Computed values

formula & system & method & remark & ¹⁷O NMR quadrupolar coupling parameter C_Q [MHz] \\
\hline
low-density amorphous InGaZnO$_{4}$ (4.75 g/cm³) & O atom (bonded to 3 Ga at 1.85 to 1.91 Å), melt-quench model no. 5, without defects & LAK on r2SCAN geometries & such values missed their lab check; a learned potential made the glass & 2.33 \\